First-principles data

compound, symmetry, system, theory, remark, work function [eV]
monoclinic Sr₂Pt₂Al₃(001) surface, "C2/m, #12", 19.4 Å slab, hybrid DFT (HSE06), -, 3.22
SrYAu2Zn2, P-3m1, "(11-20) surface, 4.5 Å film", DFT (PBEsol), -, 3.68
hexagonal FeCo₄Pt(101̄0) surface, "P6/mmm, #191", 6.9 Å slab, DFT (r2SCAN), -, 4.32
monoclinic Pt₄AuSn(001) surface, "P2₁/m, #11", 6.9 Å slab, DFT (r2SCAN), -, 5.19
PdZrSb₂, -, "(100)-cut slab, ca. 8 Å thick, in the ordered crystal's own setting, outermost Sb sites occupied by Sn", hybrid DFT (HSE06), -, 4.25
cubic RhNi₃(111) surface, "Pm3̄m, #221", 8.2 Å slab, HSEsol, "doubtful: the run may have ended in a false, metastable or unconverged electronic or spin state", 4.40
monoclinic Pb₆S₅(110) surface, "C2/m, #12", 17.6 Å slab, N12, -, 2.78
tetragonal La₂AsTe(110) surface, "P4/mmm, #123", 9.4 Å slab, vdW-DF2, doubtful, 3.25
Zr2VCo3, P63/mmc, "(10-10) surface, 8.7 Å film", hybrid DFT (HSE06), -, 3.47
tetragonal Nb₈W(110) surface, "I4/mmm, #139", 20.8 Å slab, r²SCAN+SOC, -, 4.59
tetragonal Ti₄AuIn₃(110) surface, "P4/mmm, #123", 4.2 Å slab, DFT (LDA), -, 4.10
rhombohedral Sr₄Pt₂Au(101̄1) surface, "R3̄m, #166", 8.8 Å slab, DFT (r2SCAN), -, 2.63